ωB97M-V/C-PCM//B3LYP-D4 run on aqueous cleavage of the Si-C bond of Si(OH)3-CH2Cl (a cluster model of a low-k film, as made or after a plasma) by HF, with 3 extra explicit water molecules and 1 M etchant, via an associative route (remark: this method missed its lab check; the change with temperature is unreliable) finished: lg(k/s⁻¹) per bond from Eyring theory at 80 °C and c(etchant) = 1 mol/L = -10.9
ωB97M-V/C-PCM//B3LYP-D4 run on SiH2(SiH3)-H + F⁻ (aqueous Si-H cleavage, Si cluster model), with 3 extra explicit water molecules and 1 M etchant, via an associative route (remark: this method missed its lab check; the change with temperature is unreliable) finished: lg(k/s⁻¹) per bond from Eyring theory at 80 °C and c(etchant) = 1 mol/L = -4.6
LC-ωPBE-D3(BJ)/SMD//B3LYP-D4 run on aqueous-phase scission of the aluminum–oxygen bond in Al(OH)F(H2O)-OAl(OH)2(H2O) (a molecular model for Al2O3) by the OH⁻ ion, explicit solvation by 3 extra waters, 1 molar etchant, hydrolytic mechanism (remark: this method missed its lab check; the change with temperature is unreliable; the metal has fewer neighbors than in many solids, so may react far more easily than its film; the metal may hold too few waters; ωB97M-V's barriers on metals are below measured ones; forms with a further bridge, which can be much lower, were left out) finished: lg(k/s⁻¹) per bond from Eyring theory at 80 °C and c(etchant) = 1 mol/L = 8.1
r²SCAN-D4/SMD//B3LYP-D4 run on silicon–hydrogen bond scission in SiF3-H on reaction with OH⁻ under aqueous conditions, with 3 extra explicit water molecules and 1 M etchant, via an associative route (remark: this method missed its lab check; the change with temperature is unreliable) finished: lg(k/s⁻¹) per bond from Eyring theory at 80 °C and c(etchant) = 1 mol/L = 1.0
LC-ωPBE-D3(BJ)/SMD//B3LYP-D4 run on aqueous acid attack by H3O⁺ on cluster-modeled Ta2O5 (TaO(OH)2-OTaO(OH)2) with hydrolytic Ta-O bond rupture, explicit solvation by 2 extra waters, 1 molar etchant, hydrolytic mechanism (remark: this method missed its lab check; the change with temperature is unreliable; the metal has fewer neighbors than in many solids, so may react far more easily than its film; the metal may hold too few waters; ωB97M-V's barriers on metals are below measured ones; forms with a further bridge, which can be much lower, were left out) finished: lg(k/s⁻¹) per bond from Eyring theory at 80 °C and c(etchant) = 1 mol/L = 2.6, lg(k/s⁻¹) per bond from Eyring theory at 160 °C and c(etchant) = 1 mol/L = 4.3
LC-ωPBE-D3(BJ)/SMD//B3LYP-D4 run on the aqueous cleavage of the Y-O bond of Y(OH)2(H2O)-OY(OH)2(H2O) (a cluster model of Y2O3) by acid hydrolysis with H3O⁺, 3 further explicit waters, etchant at 1 mol/L, hydrolysis (remark: this method missed its lab check; the change with temperature is unreliable; the metal has fewer neighbors than in many solids, so may react far more easily than its film; the metal may hold too few waters; ωB97M-V's barriers on metals are below measured ones; forms with a further bridge, which can be much lower, were left out) finished: lg(k/s⁻¹) per bond from Eyring theory at 80 °C and c(etchant) = 1 mol/L = 4.7, lg(k/s⁻¹) per bond from Eyring theory at 160 °C and c(etchant) = 1 mol/L = 5.9
r²SCAN-D4/SMD//B3LYP-D4 run on the aqueous cleavage of the Si-O bond of Si(CH3)(OH)2-OSi(OH)3 (a cluster model of a low-k organosilicate) by H3PO4, 3 further explicit waters, etchant at 1 mol/L, associative path (remark: this method missed its lab check; the change with temperature is unreliable) finished: lg(k/s⁻¹) per bond from Eyring theory at 80 °C and c(etchant) = 1 mol/L = -0.1, lg(k/s⁻¹) per bond from Eyring theory at 160 °C and c(etchant) = 1 mol/L = 0.1
r²SCAN-D4/SMD//B3LYP-D4 run on the aqueous oxidation of the Si-H bond of Si(OSiH3)(SiH3)(OH)-H (a cluster model of silicon with oxygen) by peracetic acid, 3 further explicit waters, etchant at 1 mol/L, multistep oxidation (remark: this method missed its lab check; the change with temperature is unreliable) finished: lg(k/s⁻¹) per bond from Eyring theory at 80 °C and c(etchant) = 1 mol/L = 3.9